Computed values

We ran the DFT code (rVV10) on Mg(cyanogen)[Pt(CN)4] at −0.4% strain and found that its E_bind(SO2) is 55.7 kJ mol⁻¹, its E_bind(N2O) is 30.4 kJ mol⁻¹, its ρ_calc is 1.37 g/cm³ and its PLD is 4.1 angstrom.